Computed values

pristine (10-10) surface of wurtzite ZnO, ordered monolayer of the thiol C6H6S (R-SH → RS* + H*, R = phenyl, H* on a surface anion)
functional: r2SCAN+rVV10 on rev-vdW-DF2 geometries
remark: not checked against measurements; a small difference, which magnifies errors
reaction energy ΔEr per molecule inserted into the monolayer (from 2.39 to 2.98 molecules/nm², negative if downhill): -2.1 eV
reaction energy ΔEr per molecule inserted into the monolayer (from 2.98 to 3.98 molecules/nm², negative if downhill): -1.9 eV

pristine RuAl(110), ordered monolayer of the carboxylic acid C7H6O2 (R-COOH → RCOO* + ½ H2, R = phenyl)
functional: BEEF-vdW on rev-vdW-DF2 geometries
remark: not checked against measurements; r2SCAN+rVV10's magnetism here may be an artefact; a small difference, which magnifies errors; at one density or more, a carboxylate has bent over, and binds through its carbon too; at one density or more, a ring has leant over, and binds through its carbons
reaction energy ΔEr per molecule inserted into the monolayer (from 3.19 to 3.99 molecules/nm², negative if downhill): -2.9 eV

pristine RuO2(110), ordered monolayer of the carboxylic acid C9H18O2 (R-COOH → RCOO* + H*, R = octyl, H* on a surface anion)
functional: r2SCAN+rVV10 on rev-vdW-DF2 geometries
remark: not checked against measurements; r2SCAN+rVV10's magnetism here may be an artefact; a small difference, which magnifies errors; at one density or more, not every molecule is bonded to the surface; at one density or more, protons moved, so the layer isn't quite the equation's product; at one density or more, without spin, though the layer may be magnetic
reaction energy ΔEr per molecule inserted into the monolayer (from 3.40 to 5.10 molecules/nm², negative if downhill): -1.4 eV

bare θ-TaN(0001), ending in Ta, ordered monolayer of the phosphonic acid C12H27O3P (R-PO(OH)2 → RPO3H* + ½ H2, R = dodecyl)
functional: optB88-vdW on rev-vdW-DF2 geometries
remark: not checked against measurements; the uncoated surface has a lower, rebuilt form; a small difference, which magnifies errors; at one density or more, a head's P has sunk onto the metal, so it's no plain phosphonate; at one density or more, a packing with broken molecules is lower, so the layer may not last; at one density or more, a proton has passed between the heads, so the equation gives their average form
reaction energy ΔEr per molecule inserted into the monolayer (from 3.84 to 4.48 molecules/nm², negative if downhill): -3.8 eV